At the HISS level, PbSi2CGe2 [P3m1] (+3% biaxial strain in the (11-20) plane) shows a strain energy of 23.64 meV atom⁻¹ and an average in-plane stress (σ<sub>xx</sub> + σ<sub>yy</sub>)/2 (tensile > 0) of 6.054 GPa.

At the DFT-PBEsol level, rhombohedral Cs<sub>3</sub>WO<sub>3</sub>F<sub>3</sub> [#146] (remark: without LO-TO splitting) shows a highest Γ-point phonon frequency of 893 1/cm.

At the DFT-PBEsol level, tetragonal CdHg<sub>3</sub>Te<sub>4</sub> [#115] (in the unit cell of MgHg<sub>3</sub>Te<sub>4</sub>) (remark: without LO-TO splitting) shows a highest Γ-point phonon frequency of 148 1/cm.

At the DFT-r2SCAN level, tetragonal Pt<sub>4</sub>Au [#87] shows a theoretical band-gap energy of 0.0 eV.